At the GGA-PBE level, S10 Ta3 V1 (P4mm, tetragonal) (P = 4 GPa) shows a relative change in volume ΔV/V0 of -7.939 %.
At the GGA-PBE level, Cu5 Ni3 (P2/m, monoclinic) shows an average volume per atom of 11.5 A^3/atom.
At the LDA level, CsCl-type NiMn ((001) in-plane biaxial strain of +2%, no out-of-plane cell relaxation) shows a D(E) averaged from about 0.2 eV below to about 0.2 eV above EF of 0.714 states/eV per atom, a mean Fermi speed of 3.790 10⁵ m/s, a spin polarization P close to the Fermi level of -60.27 %, a maximum atom-resolved spin moment of 3.649 μB, a strain energy Es of 10.79 meV per atom and a mean in-plane stress (negative in compression) of 7.193 GPa.
According to r2SCAN+D4, orthorhombic SiS2 (Ibam) (+1.6% biaxial strain in the (001) plane) has a low-frequency dielectric constant of 4.8.